According to r2SCAN, In at the Ir/TiN coincidence phase boundary with (111) planes facing each other and Ti-terminated TiN (A = 1.02 nm² per solute, coincidence lattice of 16:13 surface meshes, azimuthal rotation 13.9°, TiN strained by 0.8% and 0.8%) (remark: not checked against measurements; an idealized interface, with no sites tried inside the TiN) has an impurity segregation energy from substitutional solution in bulk iridium, energetically most favourable site (negative if bound) of -0.41 eV. According to RPBE, Ir (fcc) sigma-3 (112)[1-10] symmetric tilt grain boundary containing Co (1 solute atom per 0.72 nm²) (remark: the same calculation in r2SCAN missed its lab check) has an impurity segregation energy from substitutional solution in bulk iridium, energetically most favourable site (negative if bound) of -0.10 eV. At the r2SCAN level, Ni at the Ir(111)/α-quartz SiO$_2$(0001) coincidence interface with O-terminated SiO$_2$ (solute substitution for Ir at a distance of 0.9 Å from the interface plane, one solute per 0.83 nm², 13:4 surface-cell coincidence, 13.9° rotation, strain on SiO$_2$ -0.4% and -0.4%) (remark: not checked against measurements; an idealized interface, with no sites tried inside the SiO2; the partner has distorted; may depend strongly on the coverage) shows a dopant or impurity segregation energy, bulk Ir substitutional site as zero (negative if trapped) of -0.57 eV.